Simulation summary

According to RPBE ΔSCF on r2SCAN+rVV10 geometries, an N atom (in C8H24N4Ta; bonded to 2 C and Ta, and to W of the surface; one of 3 alike) of reacted Ta(NMe2)5 (split into C8H24N4Ta (on W) and C2H6N (on W)) on W(110) (clean surface) (θ = 0.88 nm⁻²) (remark: its lab check passed, but had no case like this; other products may be lower) has a core-level N 1s binding energy (from the Fermi level, calibrated to one measured line) of 398.61 eV.